Task: estimate the r2SCAN result for BiLaNaSb3O11 [P23, No. 195].
Answer: formation energy from the elements -1.9 eV atom⁻¹